According to r2SCAN, La2Rh3Sn5 [Cmc21] has an electrons per atom (filled shells, La 5d) of 2.3, a band centre from the Fermi level (filled shells, La 5d) of -2.61 eV, an electrons per atom (filled shells, La 4f) of 0.2, a band centre from the Fermi level (filled shells, La 4f) of -1.69 eV, an electrons per atom (filled shells, Rh 4d) of 8.4 and a band centre from the Fermi level (filled shells, Rh 4d) of -2.35 eV.
At the r2SCAN+U level, Ca₂Cu(PO₄)₂ [C2/m] shows an electrons per atom (filled shells, Cu 3d) of 9.2, a band centre from the valence band top (filled shells, Cu 3d) of -3.33 eV, an electrons per atom (filled shells, P 3p) of 1.0, a band centre from the valence band top (filled shells, P 3p) of -5.01 eV, an electrons per atom (filled shells, O 2p) of 5.1 and a band centre from the valence band top (filled shells, O 2p) of -2.81 eV.